{"compound": "tetragonal niobium vanadium chloride NbVCl6", "space_group": "I4/mmm", "method": "HSE06", "remark": "not the ground state", "highest zone-centre vibration of the computed cell [cm⁻¹]": 375.8, "largest spin moment on one atom [μB]": 2.591}
{"compound": "orthorhombic ordered Cs0.25Rb0.75CN", "space_group": "Fmm2", "method": "r²SCAN", "highest zone-centre vibration of the computed cell [cm⁻¹]": 2138, "energy of mixing from RbCN and CsCN in the Pmmn structure [meV/atom]": 1.964}
{"compound": "orthorhombic ScRhZn2Cd2 intermetallic", "space_group": "Imm2", "method": "PET-OMAD-S (machine-learned potential)", "highest zone-centre vibration of the computed cell [cm⁻¹]": 319.1}
{"compound": "Ti3RuNiCu", "space_group": "P4mm", "method": "PET-OMat-S (machine-learned potential)", "highest zone-centre vibration of the computed cell [cm⁻¹]": 295.7}
{"compound": "Mo2IrCu", "space_group": "Fmmm", "method": "MACE-MPA-0 (machine-learned potential)", "highest zone-centre vibration of the computed cell [cm⁻¹]": 232.1}
{"compound": "orthorhombic Ca2CuBi intermetallic", "space_group": "Immm", "method": "PET-OMat-S (machine-learned potential)", "highest zone-centre vibration of the computed cell [cm⁻¹]": 176.3}
{"compound": "AlO", "space_group": "Imm2", "method": "r²SCAN", "highest zone-centre vibration of the computed cell [cm⁻¹]": 732.0}
{"compound": "K2OsO2BrCl3", "space_group": "Fmm2", "method": "r²SCAN", "highest zone-centre vibration of the computed cell [cm⁻¹]": 954.3}
{"compound": "HgZn3SeTe2S", "space_group": "Pm", "method": "r²SCAN", "highest zone-centre vibration of the computed cell [cm⁻¹]": 288.6, "energy of mixing from HgZn3SeTe3 and HgZn3SeS3 in the Pmm2 structure [meV/atom]": 17.19}
{"compound": "rhombohedral strontium titanate (SrTiO3)", "space_group": "R-3", "method": "r²SCAN+D3(BJ)-ATM", "highest zone-centre vibration of the computed cell [cm⁻¹]": 706.3}
{"compound": "Mg2Al3GaO8", "space_group": "Cm", "method": "r²SCAN", "highest zone-centre vibration of the computed cell [cm⁻¹]": 792.3, "energy of mixing from MgAl2O4 and MgGa2O4 in the Cmcm structure [meV/atom]": 5.323}
{"compound": "ZrSi2C3", "space_group": "Imm2", "method": "HSE06", "highest zone-centre vibration of the computed cell [cm⁻¹]": 812.0}